DFT results

Formula  Space group  System  Theory  Result
La4Al2O  I4/mmm, no. 139  -  PBEsol  density of states within about 0.4 eV of the Fermi energy 0.974 states/eV per atom; arithmetic mean of the Voigt and Reuss shear moduli 13.35 GPa; Hill Young's modulus E_H 37.11 GPa; stiffness matrix element C11 112.8 GPa; stiffness matrix element C12 33.73 GPa; stiffness matrix element C13 38.45 GPa
CeC3O6H3  R3m, no. 160  neutral oxygen monovacancy (V_O) (3-fold site), 26-atom simulation cell, with respect to the elemental phases  PBEsol  E_f 5.17 eV
Sc4NiCu2Ga  R-3m  (11-20) surface, 11.4 Å film  LDA  density of states within about 0.2 eV of the Fermi energy 0.842 states/eV per atom
G-phase MnAl12  -  tin-for-aluminum substitution (Sn_Al), 1 out of 24  optPBE-vdW  density of states within about 0.4 eV of the Fermi energy 0.312 states/eV per atom